| formula | space group | case | method | remark | result |
|---|---|---|---|---|---|
| amorphous oxide of Ga and Zn in the atomic ratio 1:2 | - | O atom (bonded to 1 Ga and 3 Zn; 3.20 Å from the defect) at an O vacancy (charge 0; the missing O was bonded to 1 Ga and 3 Zn; nearest metals Zn at 1.4 Å, Ga at 1.7 Å, Zn at 1.9 Å, Zn at 2.4 Å and Zn at 3.4 Å) | r2SCAN | such values missed their lab check; a learned potential made the glass | ¹⁷O quadrupole coupling constant (C_Q) -3.64 MHz; quadrupolar asymmetry 0.55 |
| adsorbate-free GaP(110) | - | reaction Zn (adatom) + Ga (top layer) → Zn (top layer) + Ga (adatom) (incorporation of an adatom), simulation box cross-sectional area: 1.25 nm2 | RPBE//r2SCAN+rVV10 | not checked against measurements | incorporation energy (negative = favorable) -0.22 eV |
| amorphous oxide of Ga and Zn in the atomic ratio 2:1 | - | O atom (bonded to 2 Ga and 1 Zn at 1.84 to 2.00 Å), quenched, defect-free, sample ID 5 | HSE06 on r2SCAN geometries | such values missed their lab check; a learned potential made the glass | ¹⁷O quadrupole coupling constant (C_Q) 5.37 MHz |
| breaking of the Si-O bond of Si(OH)2-O in ring Si(OH)2O(SiH2O) (strained SiO2 cluster) by water, with NH3 assisting, in aqueous solution | - | 3 additional explicit H₂O, etchant at 1 mol L⁻¹, associative reaction path | ωB97M-V/C-PCM//B3LYP-D4 | this method missed its lab check | complexation free energy at 25 °C (reactant complex minus separated reactants) 9.9 kJ/mol; free energy of TS1 (Si–O formation with H transfer) relative to the isolated reactants at 25 °C 23.5 kJ/mol; Gibbs free energy change for forming the intermediate adduct from the separated reactants at 25 °C -23.7 kJ/mol; ΔG(isolated reactants → transition state 2) for cleavage of the Si–O bond at 25 °C -17.8 kJ/mol; ΔG of the product complex vs. separated reactants (25 °C) -79.1 kJ/mol |
| near-interface Si dangling bond (N3 backbonds) + SH, Si3N4 on polar GaN | - | 1.0 Å into amorphous Si3N4 from interface 2 (N face, (000-1), of GaN) | HSE06 | one site in one model; the passivant doesn't stay bonded at the defect; the defect moves or rebonds away from this site | net magnetic moment (spin only) in charge state +4 0.00 μ_B |
| SiMe3(NMe2) adsorbed on GaN(0001), with three F for every four top Ga atoms | - | coverage 0.95 per nm², intact | rev-vdW-DF2//r2SCAN+rVV10 | not checked against measurements; the slab has an unscreened polarization field; a bond of the surface opens | adsorption energy, negative when adsorption is favourable -1.57 eV |
| o-HfO2 | Pca2_1, #29 | hydrogen–titanium complex (H_i–Ti_Hf), charge 0, spin 1/2, about C1 symmetry, nucleus: Hf with 7 O at 2.04 to 2.23 Å, 3.32 Å from the atom with the most spin | HSE06 | hardly checked against measurements for such a metal; the electron may be partly the host's own; the isotropic part lacks core polarization | principal component of A(¹⁷⁷Hf) with the smallest absolute value 6.52 MHz; ¹⁷⁷Hf A-tensor eigenvalue of intermediate magnitude 6.87 MHz; largest-magnitude principal value of the ¹⁷⁷Hf hyperfine tensor 7.13 MHz |
| Ga dangling bond with N_3 back-bonding and an added O, near the SiO2/Al0.25Ga0.75N interface on the polar faces | - | in the Al0.25Ga0.75N layer, 0.6 Å from its metal-polar (0001) boundary with SiO2 (interface 1) | TASK | one site in one model; a metastable level in HSE06; a lower structure may be missing; the passivant also bonds to other atoms; the same calculation in HSE06 missed its lab check | 0/-1 CTL relative to the Al0.25Ga0.75N VBM 0.47 eV |
| amorphous ZrO2 on amorphous SiO2 | - | O atom (bonded to 1 Si at 1.63 Å and 2 Zr at 2.20 to 2.26 Å; 4.5 Å from the defect's centre; 0.9 Å into the amorphous ZrO2 from the interface) at an O vacancy (charge 0; 3.1 Å into the amorphous SiO2 from the interface) in a stack | PBEsol ΔSCF on HSE06 geometries | atoms' shifts narrowly missed their lab check; one small model of the interface | E_B − ⟨E_B⟩ for O 1s (average taken inside the amorphous ZrO2 without the defect) 0.76 eV; initial-state O 1s CLS vs. the mean line of the defect-free a-ZrO2 interior 0.14 eV; core-hole relaxation contribution to the O 1s chemical shift vs. the defect-free a-ZrO2 interior average 0.62 eV |
| the gas-phase ligand exchange ZrF4 + SiH2I2 → ZrF3I + SiH2FI | - | - | CCSD(T)//ωB97X-D3(BJ) | not checked against measurements; its basis overbinds saddles with such heavy atoms, so the barrier is probably too low | ΔH‡ (298 K, singlet path, vs. separated reactants) 34.3 kJ/mol |
| TiO2 in the amorphous state | - | one triplet O2 molecule, energetically preferred site in one glass model, centered 1.99 Å from the nearest atom of the unperturbed network, closest approach O–O at 2.39 Å | rev-vdW-DF2 on r2SCAN+rVV10 geometries | not checked against measurements; a learned potential made the glass; the search can miss sites where the gas takes an electron or reacts | binding energy of the dissolved species in the host (free gas as zero, negative if bound) 0.98 eV |
| amorphous phase of In-Ga-Zn-O with 2:1:3 cation stoichiometry | - | O atom (bonded to 1 In, 1 Ga and 2 Zn; 2.95 Å from the defect) at an O vacancy (charge 0; the missing O was bonded to 2 In and 1 Zn; nearest metals Zn at 1.3 Å, In at 2.1 Å, In at 2.2 Å, Ga at 2.9 Å and Ga at 3.0 Å) | r2SCAN | not checked against measurements; a learned potential made the glass; with the core hole its sign may differ | O 1s BE shift (initial state only) vs. mean O BE of the defect-free film -0.48 eV; initial-state ΔBE(O 1s) vs. the same atom without the defect -0.03 eV |
| 4H-SiC | - | chromium replacing carbon, 4H structure, k-site C replaced by Cr at 1x10^20 cm^-3, charge-neutral, spin state 2S = 2, relaxed to an off-site interstitial-plus-vacancy-type configuration, average over all directions | HSE06 (partly with r2SCAN force constants) + T-matrix and Boltzmann transport | the same calculation in r2SCAN missed its lab check; leaves out scattering by the defect's spin or reorientation; from a small supercell, whose images affect the defect strongly | lattice contribution to the thermal conductivity at 200 K 269 W/m-K; lattice contribution to the thermal conductivity at 400 K 121 W/m-K; lattice contribution to the thermal conductivity at 600 K 83.8 W/m-K |
| amorphous oxide of Ga and Zn in the atomic ratio 1:5 | - | Zn atom (bonded to 4 O; 3.79 Å from the defect) at an O vacancy (charge 0; the missing O was bonded to 1 Ga and 2 Zn; nearest metals Zn at 1.6 Å, Zn at 1.6 Å, Ga at 1.6 Å, Zn at 3.2 Å and Zn at 3.4 Å) | HSE06 on r2SCAN geometries | such values missed their lab check; a learned potential made the glass | ⁶⁷Zn C_Q -16.6 MHz |
| initially bare diamond(100), with symmetric dimers (2×1), after adsorbing 4.0 HF per nm² | - | periodic surface cell, 1.01 nm² in area | r2SCAN+rVV10 | from a provisional projection; r2SCAN+rVV10's magnetism here may be an artefact | mean ICOHP of the intact C–C back bonds before modification, for surface C bonded to 1 F of the added atoms -12.84 eV; mean ICOHP of the intact C–C back bonds after modification, for surface C bonded to 1 added F -10.39 eV |
| ZnGaInO4 | P2/m, #10 | vacancy–tungsten complex (V_Ga–W_In), cation-ordered structure, In site coordinated by 6 O, average distance 2.19 Å, total magnetic moment 2 μB for q = +2 and 1 μB for q = +1 | r2SCAN | one charge would lose its carrier to a band; such barriers missed their lab check, and real ones can be far lower | E_b,n (classical, CC diagram, q = +2 before capture) 1.25 eV; classical hole capture barrier at charge +1 from the configuration coordinate diagram 0.16 eV |